DFT results

According to B2GP-PLYP-D3(BJ)//ωB97X-D3(BJ), gaseous NbBr2⁻ (quintet, anion of: niobium dibromide) (remark: the singlet is spin-contaminated, so the true gap may differ much; a ground state's spin is unsure) has a singlet energy relative to the quintet (without ZPE) of 0.42 eV. According to ωB97M-V//ωB97X-D3(BJ), gaseous RuHCl (name: chlorohydridoruthenium) (remark: the singlet is spin-contaminated, so the true gap may differ much; a ground state's spin is unsure) has a singlet energy relative to the quintet (without ZPE) of 0.28 eV. At the r2SCAN-D4//ωB97X-D3(BJ) level, gaseous RuCp⁻ (quintet, anion of: (cyclopentadienyl)ruthenium) (remark: the singlet is spin-contaminated, so the true gap may differ much; a ground state's spin is unsure) shows a singlet energy relative to the quintet (without ZPE) of 0.30 eV. At the ωB97M-V//ωB97X-D3(BJ) level, gaseous W(NH2)2 (name: diamidotungsten) (remark: the singlet is spin-contaminated, so the true gap may differ much; a ground state's spin is unsure) shows a singlet energy relative to the quintet (without ZPE) of 0.30 eV. At the r2SCAN-D4//ωB97X-D3(BJ) level, gaseous MoCl2(PMe3)2 (name: dichlorobis(trimethylphosphine)molybdenum) (remark: the singlet is spin-contaminated, so the true gap may differ much; a ground state's spin is unsure) shows a singlet energy relative to the quintet (without ZPE) of 0.21 eV.